Computed values

Task: estimate the dielectric-dependent range-separated hybrid r2SCAN result for adsorbed Ag atom (Ag_ad) on free-standing monolayer 1T-HfS2.
Answer: equilibrium charge state at midgap 1 e, highest accessible stable charge state q 1 e and most negative thermodynamically stable charge 0.00 e

Q: What does transition-state theory on RPBE with PBEsol's prefactor give for an Ir adatom on Pd(100) (remark: the same calculation in r2SCAN+rVV10 missed its lab check on barriers; the slab's magnetism may be an artefact)?
A: The adatom hop rate per path along the easy diffusion direction at 25 °C is 3.1e-08 s⁻¹, the adatom hop rate per path along the easy diffusion direction at 100 °C is 0.00031 s⁻¹, the adatom hop rate per path along the easy diffusion direction at 250 °C is 11 s⁻¹ and the adatom hop rate per path along the easy diffusion direction at 400 °C is 3900 s⁻¹.